Crystal & Symmetry & System & Method & Remark & Threshold Xe ion energy for any lasting displacement damage [eV] & Minimum electron kinetic energy to reach the recoil threshold for any residual lattice damage [keV] \\
\hline
hexagonal GaN & P63mc & N PKA, WZ, PKA coordinated by 4 Ga, 192 atoms, 0 K, [-0.37 1 -0.63 0.32] recoil, 20° to a PKA→bonded neighbor vector, impact parameter b = 0.7 Å for Ga 1.8 Å downrange & r2SCAN molecular dynamics & not checked against measurements; may depend on the k-points and the cell's size; from the kinematics of one head-on collision with a free atom & 81.5 & 157 \\